{"formula": "HfSnS4", "sg": "P3m1, #156", "case": "-2% biaxial strain in the (0001) plane", "xc": "GGA-PBE", "hole mass (harmonic mean over directions) [m_e]": 0.390}
{"formula": "In3AlP3As", "sg": "P3m1, #156", "case": "+0.75% uniaxial strain along [0001]", "xc": "r²SCAN", "hole mass (harmonic mean over directions) [m_e]": 0.215, "energy relative to the unstrained cell [meV/atom]": 0.556, "uniaxial stress, positive in tension [GPa]": 0.974}
{"formula": "HfGeZr2S8", "sg": "P-42m, #111", "xc": "GGA-PBE", "remark": "doubtful", "hole mass (harmonic mean over directions) [m_e]": 1.117}
{"formula": "ScHf2TaO8", "sg": "I-4", "xc": "GGA-PBE", "hole mass (harmonic mean over directions) [m_e]": 1.742}
{"formula": "AuSi2N3", "sg": "Cmc21", "case": "+2.4% biaxial strain in the (100) plane, other dimensions held", "xc": "GGA-PBEsol", "remark": "doubtful", "hole mass (harmonic mean over directions) [m_e]": 1.006}
{"formula": "HfPtS4", "sg": "P2/m, #10", "case": "-0.75% biaxial strain in the (100) plane", "xc": "MS2", "hole mass (harmonic mean over directions) [m_e]": 0.634}
{"formula": "Zn3N2O8", "sg": "P21/c, #14", "xc": "SCAN", "hole mass (harmonic mean over directions) [m_e]": 1.764}
{"formula": "CrTaO4", "sg": "I41md, #109", "xc": "GGA-PBEsol", "hole mass (harmonic mean over directions) [m_e]": 1.798, "largest spin moment on one atom [μB]": 2.740}